Simulation summary

| crystal | symmetry | system | functional | single-atom hydrogen binding energy in the host [eV] | relaxation volume Ω$_{rel}$ of an interstitial hydrogen atom [Å^3] | H-induced change in net cell magnetic moment (one atom added) [Bohr magnetons] |
|---|---|---|---|---|---|---|
| VTcSi$_4$ | Cmmm | H interstitial (H$_\text{i}$) | DFT (r2SCAN) | -1.37 | 3.3 | 0.00 |
| titanium cobalt antimonide (TiCoSb) | Pnma | H interstitial (H$_\text{i}$) | DFT (r2SCAN) | -0.61 | 2.3 | 0.25 |